DFT results

Q: What does GGA-PBEsol give for MnMg3O4 (#12)?
A: The computed largest spacing between adjacent energy levels near the Fermi level is 1.458 eV and the computed energy of the lowest unoccupied state relative to the highest occupied state is 1.458 eV.

Q: What does GGA-PBEsol give for substitutional Sb in selenium (Se) (#152) (1 out of 27) (remark: doubtful)?
A: The substitutional energy is -0.12 eV.

Task: estimate the DFT-LDA result for CaMg3Se4 (Pm-3m).
Answer: effective mass of electrons 0.27 m0

Q: What does GGA-PBE give for a (100)-oriented Sn8CuAu surface (#21) (6.7 Å thick film)?
A: The electron work function is 3.92 eV.

Q: What does rVV10 give for the neutral Te vacancy (site 3 of 5) in ordered MoS0.75Te1.25 (#8) (24-atom supercell, elemental reference states)?
A: The defect formation enthalpy ΔHf is 2.62 eV.

Task: estimate the PET-OMAD-S (machine-learned potential) result for Hf2N2S (P63/mmc).
Answer: frequency of the lowest Γ-point optical mode (negative values denote imaginary frequencies) 50.94 cm⁻¹

Q: What does DFT-LDA give for a (11-20)-oriented CuPt-ordered In0.5Ga0.5Sb surface (8.9 Å thick film) (remark: doubtful: it includes the strain energy of another functional's geometry)?
A: The surface energy σ is 0.53 J m⁻².

Experimentally, BN (cubic, F-43m) has an electron affinity of -0.3 eV.
Task: estimate the GGA-PBEsol result for a 2D slab of boron nitride (BN) (#187) (4-layer slab) (remark: doubtful).
Answer: CBM depth below vacuum 1.71 eV

Task: estimate the r2SCAN+rVV10 result for the (010) surface of ZrTi3O8 (Cmmm) (10.0 Å film).
Answer: CBM depth below vacuum 5.47 eV

Q: What does r2SCAN meta-GGA give for a (100)-oriented AlIn2P2As surface (#44) (6.2 Å thick film)?
A: The CBM depth below vacuum is 4.62 eV.

Q: What does HSE06 hybrid DFT give for the (010) face of sinoite (disilicon dinitride oxide) (5.5 Å thick film)?
A: The ionization potential is 7.27 eV.

Task: estimate the GGA-PBEsol result for La at the Ba position in barium manganese arsenide (BaMn2As2) (#139) (1 out of 5).
Answer: substitutional energy 0.22 eV